formula & space group & method & electron DOS mass m$_{de}$ [m₀] & conduction band effective density of states N$_c$ at 300 K [cm^-3] & energy of the next conduction band above the lowest one [eV] & effective hole mass [m₀] & hole DOS mass m$_{dh}$ [m₀] & effective valence band density of states (300 K) [cm^-3] \\
\hline
RbAg$_2$SbSe$_4$ & I-42m & r2SCAN+rVV10 & 0.19 & 2.1e+18 & 2.11 & 0.50 & 0.51 & 9.1e+18 \\
CuPO$_4$ & C2/c & DFT-r2SCAN & 7.2 & 4.9e+20 & 0.39 & 3.7 & 4.0 & 2e+20 \\